[DFT-r2SCAN] low-density amorphous InGaZnO4 (5.53 g/cm³), O atom (bonded to 1 In, 1 Ga and 1 Zn; to 2 In, 1 Ga and 1 Zn without the defect; 2.40 Å from the defect) at an O vacancy holding one H (charge -1; as H on metal; the missing O was bonded to 1 In and 2 Zn; nearest metals Zn at 1.2 Å, In at 1.9 Å, Zn at 2.1 Å, Ga at 3.1 Å and Zn at 3.7 Å) (remark: such values missed their lab check; a learned potential made the glass; metals trap two of the electrons, and in HSE06 such forms are almost never as stable as charge +1; includes a lasting rearrangement of the glass): ¹⁷O quadrupolar coupling constant C_Q = 4.52 MHz, electric field gradient asymmetry parameter = 0.57